Co6B (space group No. 57) | r²SCAN | formation enthalpy 0.0 eV atom⁻¹